First-principles data

Rb2Ag2HfS4 (C222) by GGA-PBEsol -> volume 26.4 Å³ per atom